When a Mg–Ta defect pair (Mg_{Hf}–Ta_{Hf}) in monoclinic hafnium oxide is calculated with HSE06 hybrid DFT, the metastable E(0/−) - E_VBM is 0.83 eV and the metastable E_CBM - E(0/−) is 4.86 eV.